TiMoN (I-4m2) by optB88-vdW => electronic density of states near the Fermi level (within about 0.2 eV) 0.544 states/eV per atom